Simulation summary

LC-ωPBE-D3(BJ)/SMD//B3LYP-D4 gives the aqueous cleavage of the Si-O bond of Si(OH)-O at a corner of the prism Si6O9, on the edge between its two triangles, whose other corners bear H (a cluster model of SiO2) by acid hydrolysis with H3O⁺ (3 extra explicit H2O, [etchant] = 1 M, associative pathway) (remark: this method missed its lab check; probably too high, as the hydronium must stay beside the bond) a ΔG‡(25 °C, largest rise from reactants or any earlier minimum) of 98.7 kJ mol⁻¹ and a log10(k$_{Eyring}$/s⁻¹) per bond at 25 °C with 1 mol/L etchant of -4.5.
r²SCAN+rVV10 predicts that a freestanding AlN thin film with (0001) orientation and 10 cation layers derived from the wurtzite structure (P63mc) (2×2 cell, with 1 × (N³⁻ added on the positive face and N³⁻ taken off on the negative face) per 33 Å² cell) (remark: not checked against measurements) has an expansion (+) or contraction (−) of the 7–8 cation layer spacing relative to bulk (numbering starts at the face the polarization points toward) of -0.1 %, an expansion (+) or contraction (−) of the 8–9 cation layer spacing relative to bulk (numbering starts at the face the polarization points toward) of 0.0 % and an expansion (+) or contraction (−) of the 9–10 cation layer spacing relative to bulk (numbering starts at the face the polarization points toward) of -1.0 %.